DFT results

Hf2AgCu(110) [P4mm, no. 99] (7.0 Å film) was studied in GAM, where its electron work function equals 4.06 eV.
Within LDA, the (100) surface of CaRuRhC2 [I-4m2] (14.8 Å film) is found to have an electron work function of 4.98 eV.
RuRhPtAl3(010) [Amm2, no. 38] (4.2 Å film) was studied in PBEsol, where its electron work function equals 4.91 eV.
Au4Cu4Ge(001) [I4/mmm, no. 139] (5.7 Å film) was studied in PBEsol, where its electron work function equals 4.73 eV.
Within LDA, Cs2IrClBr5(100) [I4mm, no. 107] (7.4 Å film) is found to have an electron work function of 5.97 eV.
CsCl-type VTc(110) (8.5 Å film) was studied in v2-sregTM, where its electron work function equals 4.84 eV.
Sc5In2Al(100) [I4/mmm, no. 139] (11.1 Å film) was studied in LDA, where its electron work function equals 3.13 eV.
Within r2SCAN+SOC, Ba2SrMg(110) [P4mm, no. 99] (12.0 Å film) is found to have an electron work function of 2.48 eV.
Within PBEsol, the (010) surface of Y4Co4Ga [C2/m] (6.0 Å film) is found to have an electron work function of 3.56 eV.
A film, in (010) orientation, of Ru2CuAl3 (about 12 Å thick ({110} on the underlying cubic axes), with Ir for the outermost Ru) was studied in HISS, where its electron work function equals 4.77 eV.
Within r2SCAN, the (10-11) surface of Ta2Mo5 [R-3m] (3.8 Å film) is found to have an electron work function of 4.06 eV.
Sr5Si4(010) [C2/m, no. 12] (9.6 Å film) was studied in LDA, where its electron work function equals 2.05 eV.
The (100) surface of CaPt2Ga2 [I4/mmm] (8.2 Å film) was studied in optB88-vdW, where its electron work function equals 3.98 eV.
ScCo4Sn2Ge4(001) [I-42m, no. 121] (12.4 Å film) was studied in HSE06, where its electron work function equals 4.75 eV.
Within HSE06, the (11-20) surface of TiPtGa [P63/mmc] (8.7 Å film) is found to have an electron work function of 4.83 eV.
Ag2Zn8Ga(100) [C2/m, no. 12] (13.4 Å film) was studied in r2SCAN, where its electron work function equals 4.16 eV.